First-principles data

compound; system; method; remark; axial ⁹¹Zr hyperfine coupling b (A∥ = a + 2b) [MHz]
monoclinic zirconium dioxide; Ti–Si defect pair (Ti_{Zr}–Si_{Zr}), charge -1, spin 1/2, about C1 symmetry, nucleus: Zr with 7 O at 2.07 to 2.25 Å, 3.37 Å from the atom with the most spin; PBEsol on HSE06 geometries; "hardly checked against measurements for such a metal; the isotropic part lacks core polarization"; 0.29